MnBeTe₂ (Cm, #8)
functional: SCAN+rVV10
remark: not the ground state
largest on-site spin moment: 4.442 μ_B

BaAgI₃ (C2/m, #12), neutral I-site vacancy (next to 2 Ag), calculated in a cell of 30 atoms
functional: DFT (r2SCAN)
largest on-site spin moment: 0.086 μ_B

Cd₉SnSe₈ (R3m, #160), two widely spaced dopants
functional: DFT (r2SCAN)
largest on-site spin moment: 0.463 μ_B

LiTl₂TiCl₆(101̄0) slab (R3̄, #148), film thickness 4.0 Å
functional: hybrid DFT (HSE06)
largest on-site spin moment: 0.840 μ_B